DFT results

Formula; Symmetry; System; Theory; Remark; Result
bare (100)-oriented germanium surface with asymmetric dimers in a primitive (2×2) pattern; -; S atom (bonded to H and C, and to Ge of the surface) of intact adsorbed MeSH, coverage 0.78 per nm²; HSE06 ΔSCF on r²SCAN+rVV10 geometries; "not checked against measurements; less sure, as electrons probably drifted into a level that the hole pulls down"; core-level S 2p3/2 binding-energy shift (relative to S bonded to H and C in gaseous MeSH) -0.39 eV
bare Ir(111); -; ordered monolayer of the phosphonic acid C12H24F3O3P (R-PO(OH)2 → RPO3H* + ½ H2, R = 12,12,12-trifluorododecyl), 3.14 molecules per nm², 1 per cell; optB88-vdW on rev-vdW-DF2 geometries; "this kind of calculation missed its lab check; such changes were mostly too negative; noisy by about 0.05 eV"; ΔWF upon coating -1.23 eV
ZnTe; F-43m; Al on Zn's site next to interstitial H, charge 0, C3v symmetry, local vibrational mode: the highest of 3, mainly a stretch of Al-H; HSE06 at r²SCAN's lattice; -; vibrational wavenumber in the harmonic approximation using a cell with 64 sites and a single k point 1757 cm-1
elementary step CH3I* → CH3* + I* on the Al/Cu-terminated θ-CuAl2(101) surface; -; -; harmonic transition-state theory on r²SCAN+rVV10//rev-vdW-DF2; the same calculation in rev-vdW-DF2 missed its lab check on barriers; "lg(k_fwd/s⁻¹) at 200 °C 6.5; lg(k_fwd/s⁻¹) at 300 °C 7.5; lg(k_fwd/s⁻¹) at 400 °C 8.2; log10 of the reverse rate constant in s⁻¹ at 300 °C, per site at unit coverages -10.3; log10 of the reactive sticking probability at 300 °C -3.8"